At the HSE06 (partly with r2SCAN force constants) + T-matrix and Boltzmann transport level, a S(C) center in 4H-carborundum (polytype 4H, site C_h, q = +2, N_def = 1E20 cm^-3, carrier scattering excluded) (remark: the same calculation in r2SCAN missed its lab check on dopants that give free carriers; the defect's scattering is probably a little low) shows a mean phonon scattering rate at 2 THz due solely to defect-induced IFC changes of 0.034 ns⁻¹, a mean phonon scattering rate at 3 THz due solely to defect-induced IFC changes of 0.19 ns⁻¹, a mean phonon scattering rate at 4 THz due solely to defect-induced IFC changes of 0.68 ns⁻¹, a mean phonon scattering rate at 6 THz due solely to defect-induced IFC changes of 5.7 ns⁻¹, a mean phonon scattering rate at 8 THz due solely to defect-induced IFC changes of 67 ns⁻¹ and a mean phonon scattering rate at 12 THz due solely to defect-induced IFC changes of 51 ns⁻¹.
According to r2SCAN + T-matrix and Boltzmann transport, a Cd(Al) center in wurtzite aluminium nitride in P63mc ([defect] = 1×10²⁰ cm⁻³, q = -1, ignoring scattering from mobile carriers) (remark: this method missed its lab check on dopants that give free carriers; the defect's scattering is probably a little low) has a mean phonon scattering rate at 2 THz due solely to defect-induced IFC changes of 0.20 ns⁻¹, a mean phonon scattering rate at 3 THz due solely to defect-induced IFC changes of 1.2 ns⁻¹, a mean phonon scattering rate at 4 THz due solely to defect-induced IFC changes of 5.7 ns⁻¹, a mean phonon scattering rate at 6 THz due solely to defect-induced IFC changes of 160 ns⁻¹, a mean phonon scattering rate at 8 THz due solely to defect-induced IFC changes of 85 ns⁻¹ and a mean phonon scattering rate at 12 THz due solely to defect-induced IFC changes of 63 ns⁻¹.
At the r2SCAN + T-matrix and Boltzmann transport level, an As(B) center in zinc-blende boron nitride ([defect] = 1×10²⁰ cm⁻³, q = +2, ignoring scattering from mobile carriers) (remark: this method missed its lab check on dopants that give free carriers; the defect's scattering is probably a little low) shows a mean phonon scattering rate at 3 THz due solely to defect-induced IFC changes of 0.030 ns⁻¹, a mean phonon scattering rate at 4 THz due solely to defect-induced IFC changes of 0.10 ns⁻¹, a mean phonon scattering rate at 6 THz due solely to defect-induced IFC changes of 0.59 ns⁻¹, a mean phonon scattering rate at 8 THz due solely to defect-induced IFC changes of 2.1 ns⁻¹, a mean phonon scattering rate at 12 THz due solely to defect-induced IFC changes of 14 ns⁻¹ and a mean phonon scattering rate at 16 THz due solely to defect-induced IFC changes of 58 ns⁻¹.
According to PBEsol (partly with r2SCAN force constants) + T-matrix and Boltzmann transport, Y on Ga's site in β-Ga2O3 in C2/m (octahedral Ga site, neutral, 1e20 defects/cm³) (remark: the same calculation in r2SCAN missed its lab check) has a mean phonon scattering rate at 1.5 THz due solely to defect-induced IFC changes of 2.8 ns⁻¹, a mean phonon scattering rate at 2 THz due solely to defect-induced IFC changes of 20 ns⁻¹, a mean phonon scattering rate at 3 THz due solely to defect-induced IFC changes of 65 ns⁻¹, a mean phonon scattering rate at 4 THz due solely to defect-induced IFC changes of 57 ns⁻¹ and a mean phonon scattering rate at 6 THz due solely to defect-induced IFC changes of 42 ns⁻¹.
At the HSE06 (partly with r2SCAN force constants) + T-matrix and Boltzmann transport level, interstitial H in zinc-blende GaAs in F-43m (charge +1, no free-carrier scattering, 1e20 defects/cm³) (remark: the same calculation in r2SCAN missed its lab check on dopants that give free carriers; the defect's scattering is probably a little low; from a small supercell, whose images affect the defect strongly; rough, as an atom is too loosely held to be harmonic) shows a mean phonon scattering rate at 0.5 THz due solely to defect-induced IFC changes of 0.052 ns⁻¹, a mean phonon scattering rate at 1 THz due solely to defect-induced IFC changes of 1.3 ns⁻¹, a mean phonon scattering rate at 1.5 THz due solely to defect-induced IFC changes of 21 ns⁻¹, a mean phonon scattering rate at 2 THz due solely to defect-induced IFC changes of 58 ns⁻¹, a mean phonon scattering rate at 3 THz due solely to defect-induced IFC changes of 25 ns⁻¹ and a mean phonon scattering rate at 4 THz due solely to defect-induced IFC changes of 4.7 ns⁻¹.
According to r2SCAN + T-matrix and Boltzmann transport, an As(i) center in carbon in Fd-3m (net charge +2, 1 unpaired e⁻, 1E20 defects/cc, free-carrier scattering omitted) (remark: this method missed its lab check on dopants that give free carriers; leaves out scattering by the defect's spin or reorientation) has a mean phonon scattering rate at 4 THz due solely to defect-induced IFC changes of 1.1 ns⁻¹, a mean phonon scattering rate at 6 THz due solely to defect-induced IFC changes of 6.9 ns⁻¹, a mean phonon scattering rate at 8 THz due solely to defect-induced IFC changes of 39 ns⁻¹, a mean phonon scattering rate at 12 THz due solely to defect-induced IFC changes of 160 ns⁻¹, a mean phonon scattering rate at 16 THz due solely to defect-induced IFC changes of 200 ns⁻¹ and a mean phonon scattering rate at 24 THz due solely to defect-induced IFC changes of 150 ns⁻¹.